A Zn atom (bonded to 4 O; 2.60 Å from the defect) at interstitial H (charge +1; as a hydroxyl; nearest metals Zn at 2.3 Å, In at 2.5 Å, Zn at 2.6 Å, In at 2.6 Å and In at 2.8 Å) in amorphous In-Ga-Zn oxide (In:Ga:Zn = 2:2:1) was studied in r²SCAN (remark: not checked against measurements; a learned potential made the glass; without the cell's charged background, about 0.2 eV higher per unit of positive charge; with the core hole its sign may differ), where its initial-state contribution to the Zn 1s binding energy shift from the average over Zn atoms in the defect-free film equals 0.04 eV and its defect-induced initial-state shift in the Zn 1s binding energy of the same atom equals -0.03 eV. A Zn atom (bonded to 4 O; 3.64 Å from the defect) at an O vacancy holding one H (charge -1; as H on metal; the missing O was bonded to 1 Ga and 2 Zn; nearest metals Zn at 1.6 Å, Zn at 1.7 Å, Zn at 2.1 Å, Zn at 2.2 Å and Zn at 3.3 Å) in amorphous oxide with a metal composition of In:Ga:Zn = 1:1:4 was studied in r²SCAN (remark: not checked against measurements; a learned potential made the glass; it may ionize in a larger cell; metals trap two of the electrons, and in HSE06 such forms are almost never as stable as charge +1; includes a lasting rearrangement of the glass; without the cell's charged background, about 0.2 eV higher per unit of positive charge; with the core hole its sign may differ), where its initial-state contribution to the Zn 1s binding energy shift from the average over Zn atoms in the defect-free film equals 0.16 eV and its defect-induced initial-state shift in the Zn 1s binding energy of the same atom equals -0.16 eV. Within r²SCAN, a Zn atom (bonded to 3 O; to 4 O without the defect; 1.67 Å from the defect) at an O vacancy (charge 0; the missing O was bonded to 1 Ga and 2 Zn; nearest metals Ga at 1.5 Å, Zn at 1.7 Å, Zn at 1.9 Å, Ga at 2.7 Å and Ga at 2.7 Å) in amorphous InGaZnO4 (cooled at 270 K/ps) (remark: not checked against measurements; a learned potential made the glass; includes a lasting rearrangement of the glass; with the core hole its sign may differ) is found to have an initial-state contribution to the Zn 1s binding energy shift from the average over Zn atoms in the defect-free film of 0.34 eV and a defect-induced initial-state shift in the Zn 1s binding energy of the same atom of 0.86 eV. Within r²SCAN, a Zn atom (bonded to 5 O; 2.89 Å from the defect) at interstitial H (charge -1; as a hydroxyl; nearest metals Zn at 2.3 Å, Zn at 2.3 Å, Zn at 2.6 Å, Zn at 2.7 Å and Zn at 2.9 Å) in a-InZnO (In:Zn = 1:5) (remark: not checked against measurements; a learned potential made the glass; it may ionize in a larger cell; metals trap two of the electrons, and in HSE06 such forms are almost never as stable as charge +1; without the cell's charged background, about 0.2 eV higher per unit of positive charge; with the core hole its sign may differ) is found to have an initial-state contribution to the Zn 1s binding energy shift from the average over Zn atoms in the defect-free film of -0.23 eV and a defect-induced initial-state shift in the Zn 1s binding energy of the same atom of 0.12 eV.